First-principles data

Calculations on an O vacancy near the interface of HfO2/SiO2 on Si0.75Ge0.25(001) strained to Si (2.6 Å into the amorphous SiO2 from interface 1, the upper (001) face of Si0.75Ge0.25 against SiO2, total charge 0, reaction: among the atoms of Si-Si + H2O, a step that breaks Si-H and O-H and forms Si-H and O-H) with r2SCAN (remark: one path at one site in one model; not checked against measurements) yield a reaction energy (final less initial state) of 0.01 eV.

Calculations on a Ga DB (As_2O back-bonded) near Al2O3/GaAs(001) with Ga termination (0.8 Å into the GaAs from interface 1, the upper cation-terminated (001) face of GaAs against Al2O3, total charge 0, reaction: among the atoms of Ga-H + H′2, a step that breaks Al-H and H-H and forms Ga-H and H-H) with r2SCAN+rVV10 (remark: one path at one site in one model; the start was held apart, and is no minimum; not checked against measurements) yield a reaction energy (final less initial state) of -1.02 eV.

With HSE06, we obtain for an O vacancy near the interface of amorphous SiO2 on rutile SnO2(101) (1.9 Å into the rutile SnO2 from interface 1, total charge +1, reaction: H in the O vacancy → the vacancy + H on a nearby anion) (remark: one path at one site in one model; not checked against measurements) a reaction energy (final less initial state) of -0.28 eV.

Calculations on a germanium dangling bond with two Si back-bonds and one Ge back-bond near the SiO2/Si0.75Ge0.25(001) interface, Si0.75Ge0.25 relaxed (0.9 Å into the Si0.75Ge0.25 from interface 1, total charge 0, reaction: Ge-H → bare Ge + H in a nearby bond) with HISS (remark: one path at one site in one model; the products have a lower arrangement; the same calculation in HSE06 missed its lab check) yield a reaction energy (final less initial state) of 2.13 eV.